[r2SCAN] MoPt2Si3 in Pmc2_1, ε_[100] = +3%, uniaxial: first-shell Si bond distance (max.) = 2.754 angstrom, average Poisson strain = -0.886 %